DFT results

bond scission of adsorbed CH3CH(CH2)OH that gives CH3C(CH2)OH* and H* on rhodium (111) by r2SCAN+rVV10//rev-vdW-DF2 (remark: the same calculation in rev-vdW-DF2 missed its lab check; the slab's lower magnetic state isn't used) -> reaction barrier measured from the adsorbed reactant 0.53 eV
bond scission in CH2NH* to give CH2* and NH* on NiSi(010) with a mixed Ni–Si termination (axis convention b < a < c) by RPBE//rev-vdW-DF2 -> reaction barrier measured from the adsorbed reactant 1.72 eV, saddle-point energy with respect to the gaseous reactant 0.01 eV
the reaction CH2CHCHCH2* → CH2CHCHCH* + H* on Si-terminated tetragonal MoSi2(112) by r2SCAN+rVV10//rev-vdW-DF2 (remark: the same calculation in rev-vdW-DF2 missed its lab check) -> reaction barrier measured from the adsorbed reactant 1.59 eV, saddle-point energy with respect to the gaseous reactant -0.89 eV
PH2_ad → PH_ad + H_ad on PtSi (011) (Si-terminated, axes b < a < c) by rev-vdW-DF2 (remark: this method missed its lab check; the barrier may be too low, as DFT didn't follow the whole path) -> reaction barrier measured from the adsorbed reactant 0.82 eV
the reaction CH3C(C)N* → CH3CC* + N* on Mo(321) by rev-vdW-DF2 (remark: this method missed its lab check) -> reaction barrier measured from the adsorbed reactant 0.82 eV
the reaction CH3CC* → CH2CC* + H* on Al/Ni-terminated NiAl(110) by r2SCAN+rVV10//rev-vdW-DF2 (remark: the same calculation in rev-vdW-DF2 missed its lab check) -> reaction barrier measured from the adsorbed reactant 1.31 eV
surface reaction BO(ads) → B(ads) + O(ads) on Ru(10-15) by RPBE//rev-vdW-DF2 (remark: the barrier may be too low, as DFT didn't follow the whole path) -> reaction barrier measured from the adsorbed reactant 1.62 eV
reaction Rh(CH3CH(CH2)CH3)F* → RhF* + CH3CH(CH2)CH3* on Al/Rh-terminated RhAl(110) by RPBE//rev-vdW-DF2 (remark: further bonds break past the saddle) -> reaction barrier measured from the adsorbed reactant 0.73 eV